## VMo [Fd-3m], Vac(Mo)^×, V-rich environment, 32 atoms per supercell
OFR2 results
remark: doubtful: it includes the strain energy of another functional's geometry
formation energy E_f: 3.59 eV

## Ca2Zn4GeSi3 [C222], In substituting for Si (5-fold site), 1 in 9
r²SCAN+D3(BJ) results
near-Fermi-level density of states (DOS, window half-width ≈ 0.4 eV): 0.191 states/eV per atom

## K2Ca2PAs [P4mm], S(As), 1/4 substitution
r2SCAN meta-GGA results
substitution energy: -0.39 eV

## NaMgCuF6 [P312]
HSE06 hybrid DFT results
volume per atom: 12.6 Å^3/atom

## CoPtZn2 [P4/mmm], Ni(Zn), 1/16 substitution
r²SCAN+rVV10 results
near-Fermi-level density of states (DOS, window half-width ≈ 0.4 eV): 0.332 states/eV per atom
spin polarisation in the vicinity of the Fermi level: -26.37 %
net spin magnetic moment per cell: 13.06 μB
maximum spin magnetic moment on a single atom: 1.743 μB

## SrMg2Zn9 [C2/m], He(i)^×, 36 atoms per supercell
HSE06 hybrid DFT results
near-Fermi-level density of states (DOS, window half-width ≈ 0.4 eV): 0.250 states/eV per atom

## MnNiSn [F-43m], Al(Ni), 1/8 substitution
r2SCAN meta-GGA results
remark: doubtful
near-Fermi-level density of states (DOS, window half-width ≈ 0.4 eV): 0.445 states/eV per atom

## HgMnF6 [C2/m]
DFT-LDA results
remark: doubtful: the cells may be in different spin or electronic states, so their differences needn't come from the stated change
calculated E_gap: 1.43 eV